Calculated properties

According to RPBE, bcc Mo symmetric tilt Σ9 (221)/[11̄0] GB with Sc solute (solute concentration at the boundary of 1 atom/0.89 nm²) (remark: the same calculation in r2SCAN missed its lab check) has a segregation energy from a substitutional site in bulk Mo (negative if bound) (most stable site) of -1.25 eV.